First-principles data

Q: What does PW91 give for Rb2Ag2Ti2PN3 in Fmm2?
A: The formation energy is -0.44 eV per atom.